the gas-phase ion-pair formation e⁻ + WF2(OH) → WF2⁺ + OH⁻ + e⁻; r2SCAN-D4//ωB97X-D3(BJ) (remark: not checked against measurements; a ground state's spin is unsure); thermodynamic threshold energy at 0 K 11.25 eV
gas-phase dissociative ionization e⁻ + SiH2F(NsBu2) → SiH2(NsBu2) + F⁺ + 2 e⁻; r2SCAN-D4//ωB97X-D3(BJ) (remark: not checked against measurements); thermodynamic threshold energy at 0 K 24.01 eV
gas-phase ion-pair formation e⁻ + CNMe → NMe⁺ (rearranged) + C⁻ + e⁻, parent molecule: methyl isocyanide; r2SCAN-D4//ωB97X-D3(BJ) (remark: not checked against measurements); thermodynamic threshold energy at 0 K 14.61 eV
the gas-phase dissociative electron attachment e⁻ + CF3COMe → CF3CO + CH3⁻, parent molecule: 1,1,1-trifluoroacetone; ωB97M-V//ωB97X-D3(BJ) (remark: not checked against measurements); thermodynamic threshold energy at 0 K 3.78 eV
the gas-phase dissociative ionization e⁻ + PCl2 → PCl + Cl⁺ + 2 e⁻; ωB97M-V//ωB97X-D3(BJ) (remark: not checked against measurements); thermodynamic threshold energy at 0 K 16.38 eV
dissociative electron attachment to gas-phase SiFClBr yielding Cl⁻ and SiFBr; r2SCAN-D4//ωB97X-D3(BJ) (remark: not checked against measurements); thermodynamic threshold energy at 0 K -0.48 eV
gas-phase dissociative ionization e⁻ + TaF5(py) → TaF5 + pyridine⁺ + 2 e⁻, py: pyridine; PBE0-D3(BJ)//ωB97X-D3(BJ) (remark: not checked against measurements); thermodynamic threshold energy at 0 K 10.33 eV
gas-phase dissociative electron attachment e⁻ + Hf(tBu)Cl3 → HfCl3 + tBu⁻; ωB97M-V//ωB97X-D3(BJ) (remark: not checked against measurements); thermodynamic threshold energy at 0 K 3.13 eV
gas-phase dissociative ionization e⁻ + Ru(Me-amd)(CO)2 → Ru(CO)2⁺ + Me-amd + 2 e⁻, Me-amd: N,N'-dimethylacetamidinato; PBE0-D3(BJ)//ωB97X-D3(BJ) (remark: not checked against measurements); thermodynamic threshold energy at 0 K 11.40 eV
the gas-phase ion-pair formation e⁻ + Hf(O)H → HfH⁺ + O⁻ + e⁻; PBE0-D3(BJ)//ωB97X-D3(BJ) (remark: not checked against measurements); thermodynamic threshold energy at 0 K 13.21 eV
appearance of Se⁺ from gas-phase SeS under electron impact (co-products: S + 2 e⁻); B2GP-PLYP-D3(BJ)//ωB97X-D3(BJ) (remark: not checked against measurements); thermodynamic threshold energy at 0 K 13.40 eV
gas-phase dissociative electron attachment e⁻ + Al(Me-amd) → Al + Me-amd⁻, Me-amd: N,N'-dimethylacetamidinato; r2SCAN-D4//ωB97X-D3(BJ) (remark: not checked against measurements); thermodynamic threshold energy at 0 K 2.60 eV
dissociative electron ionisation of an isolated SnBr₄ molecule into SnBr₃⁺, atomic bromine and 2 outgoing electrons; ωB97M-V//ωB97X-D3(BJ) (remark: not checked against measurements); thermodynamic threshold energy at 0 K 11.14 eV
the gas-phase dissociative electron attachment e⁻ + RhF → Rh⁻ + F; B2GP-PLYP-D3(BJ)//ωB97X-D3(BJ) (remark: not checked against measurements; an atom's spin-orbit lowering may be too small); thermodynamic threshold energy at 0 K 2.93 eV
dissociative electron capture by SiH(SiH₃)₂ in the gas phase giving SiH₃SiH + SiH₃⁻; ωB97M-V//ωB97X-D3(BJ) (remark: not checked against measurements); thermodynamic threshold energy at 0 K 1.01 eV
gas-phase dissociative ionization e⁻ + Al(OEt)3 → Al(OEt)2⁺ (rearranged) + OEt + 2 e⁻; ωB97M-V//ωB97X-D3(BJ) (remark: not checked against measurements; a structure keeps a stray imaginary mode); thermodynamic threshold energy at 0 K 11.44 eV
gas-phase ion-pair formation e⁻ + Ge(vinyl) → Ge⁺ + C2H3⁻ + e⁻; PBE0-D3(BJ)//ωB97X-D3(BJ) (remark: not checked against measurements); thermodynamic threshold energy at 0 K 10.31 eV
the gas-phase dissociative ionization e⁻ + RhOCl2 → RhCl2⁺ + O + 2 e⁻; B2GP-PLYP-D3(BJ)//ωB97X-D3(BJ) (remark: not checked against measurements; a ground state's spin is unsure); thermodynamic threshold energy at 0 K 13.94 eV
gas-phase dissociative ionization e⁻ + n-C5H12 → CH3CH2CH2CH2CH2⁺ (rearranged) + H + 2 e⁻, parent molecule: pentane; ωB97M-V//ωB97X-D3(BJ); thermodynamic threshold energy at 0 K 11.12 eV
gas-phase dissociative electron attachment e⁻ + BMeF2 → BMeF + F⁻; ωB97M-V//ωB97X-D3(BJ) (remark: not checked against measurements); thermodynamic threshold energy at 0 K 4.10 eV
electron-induced dipolar dissociation of gaseous GaCl₂(AsH₃) into Cl⁻ and GaCl(AsH₃)⁺; B2GP-PLYP-D3(BJ)//ωB97X-D3(BJ) (remark: not checked against measurements); thermodynamic threshold energy at 0 K 7.06 eV
gas-phase dissociative electron attachment e⁻ + MoO(Me-amd) → MoO⁻ + Me-amd, Me-amd: N,N'-dimethylacetamidinato; ωB97M-V//ωB97X-D3(BJ) (remark: not checked against measurements; a ground state's spin is unsure); thermodynamic threshold energy at 0 K 3.41 eV
gas-phase dissociative electron attachment e⁻ + MgH(vinyl) → Mg(vinyl)⁻ + H; r2SCAN-D4//ωB97X-D3(BJ) (remark: not checked against measurements); thermodynamic threshold energy at 0 K 1.98 eV
gas-phase ion-pair formation e⁻ + Si(OMe)2(OiPr) → Si(OMe)(OiPr)⁺ + OCH3⁻ + e⁻; PBE0-D3(BJ)//ωB97X-D3(BJ) (remark: not checked against measurements); thermodynamic threshold energy at 0 K 9.58 eV
gas-phase dissociative ionization e⁻ + AlMe2I → AlMe2 + I⁺ + 2 e⁻; ωB97M-V//ωB97X-D3(BJ) (remark: not checked against measurements); thermodynamic threshold energy at 0 K 14.10 eV
the gas-phase dissociative electron attachment e⁻ + InH(NMe3) → InH⁻ + NMe3; CCSD(T)//ωB97X-D3(BJ) (remark: not checked against measurements); thermodynamic threshold energy at 0 K 0.27 eV
electron-impact polar dissociation of ZrI gas to I⁻ + Zr⁺; PBE0-D3(BJ)//ωB97X-D3(BJ) (remark: not checked against measurements; a ground state's spin is unsure; an atom's spin-orbit lowering may be too small); thermodynamic threshold energy at 0 K 6.98 eV
the gas-phase dissociative electron attachment e⁻ + B(CF3)Cl2 → B(CF3)Cl + Cl⁻; CCSD(T)//ωB97X-D3(BJ) (remark: not checked against measurements); thermodynamic threshold energy at 0 K 1.69 eV
gas-phase dissociative ionization e⁻ + Ti(NHMe)(OMe)3 → Ti(OMe)3⁺ + NHMe + 2 e⁻; B2GP-PLYP-D3(BJ)//ωB97X-D3(BJ) (remark: not checked against measurements); thermodynamic threshold energy at 0 K 9.71 eV
gas-phase reaction e + MoH → H⁺ + Mo + 2e; B2GP-PLYP-D3(BJ)//ωB97X-D3(BJ) (remark: not checked against measurements); thermodynamic threshold energy at 0 K 15.89 eV
electron-impact polar dissociation of TeH gas to H⁻ + Te⁺; B2GP-PLYP-D3(BJ)//ωB97X-D3(BJ) (remark: not checked against measurements); thermodynamic threshold energy at 0 K 11.02 eV
gas-phase dissociative ionization e⁻ + BH2(vinyl) → BH(vinyl) + H⁺ + 2 e⁻; CCSD(T)//ωB97X-D3(BJ) (remark: not checked against measurements); thermodynamic threshold energy at 0 K 18.04 eV